Computed values

According to r²SCAN, a (113)-oriented In₂GeSe surface (P4̄m2) has a specific surface energy of 0.54 J m-2.